DFT results

Within r2SCAN+rVV10, Ba2Ag3Sb5 (#15) is found to have a nearest-neighbour Ag–Sb distance of 2.72 Å and a nearest-neighbour Ba–Ag distance of 3.46 Å. Within r2SCAN+rVV10, CsLiUSe3 (Cmcm) is found to have a nearest-neighbour Li–Se distance of 2.53 Å, a nearest-neighbour U–Se distance of 2.85 Å and a nearest-neighbour Cs–Se distance of 3.62 Å. La2Pd3Zn4Ga (#115) was studied in r2SCAN, where its nearest-neighbour Pd–Zn distance equals 2.54 Å, its nearest-neighbour Zn–Ga distance equals 2.55 Å and its nearest-neighbour La–Zn distance equals 3.25 Å. Within r2SCAN+rVV10, Y4Sb3Te (#47) is found to have a nearest-neighbour Y–Sb distance of 3.04 Å and a nearest-neighbour Y–Te distance of 3.09 Å. Within r2SCAN+rVV10, SrRhBi3 (#31) is found to have a nearest-neighbour Rh–Bi distance of 2.66 Å and a nearest-neighbour Sr–Rh distance of 3.26 Å. Within r2SCAN, Rb2LiHg3F12 (#5) is found to have a nearest-neighbour Li–F distance of 1.88 Å, a nearest-neighbour Hg–F distance of 2.01 Å and a nearest-neighbour Rb–F distance of 2.83 Å. CaTi2IrO8 (Cmmm) was studied in r2SCAN, where its nearest-neighbour Ti–O distance equals 1.90 Å, its nearest-neighbour Ir–O distance equals 1.91 Å and its nearest-neighbour Ca–O distance equals 2.19 Å. TaNbWMo (#216) was studied in r2SCAN, where its nearest-neighbour Nb–W distance equals 2.79 Å and its nearest-neighbour Ta–Mo distance equals 2.79 Å. Within r2SCAN+U, dineptunium pentoxide (#13) is found to have a nearest-neighbour Np–O distance of 1.87 Å. Within r2SCAN+rVV10, Tl2NdSmSe4 (P2/m) is found to have a nearest-neighbour Sm–Se distance of 2.93 Å, a nearest-neighbour Nd–Se distance of 2.96 Å and a nearest-neighbour Tl–Se distance of 3.29 Å. Within r2SCAN+U, CuFe2(PO4)3 (C2/c) is found to have a nearest-neighbour P–O distance of 1.51 Å, a nearest-neighbour Fe–O distance of 1.90 Å and a nearest-neighbour Cu–O distance of 2.04 Å. Ba3Sn9Bi2 (#71) was studied in r2SCAN, where its distance between nearest tin atoms equals 2.96 Å, its nearest-neighbour Sn–Bi distance equals 3.25 Å and its nearest-neighbour Ba–Sn distance equals 3.64 Å.